First-principles data

Calculations on BaAg2SnSe4 (P2) with BLYP (remark: doubtful: it includes the strain energy of another functional's geometry) yield an energy of formation of -0.7 eV/atom.
With EAM (force field), we obtain for Co6PtNi (No. 12) (remark: without LO-TO splitting) a top optical phonon of 302 cm-1.
Calculations on SrCl2 (P63/mmc) with DD-RSH-CAM yield a calculated band gap of 6.3 eV. In experiments on SrCl2 (Fm-3m), the band gap is 7.5 eV.
Calculations on YInIr2O7 (No. 74) with r2SCAN+rVV10 yield an energy of formation of -1.9 eV/atom.